{"compound": "CuAgAl2O4", "space_group": "No. 10", "method": "MS0", "computed band gap E_g [eV]": 1.71}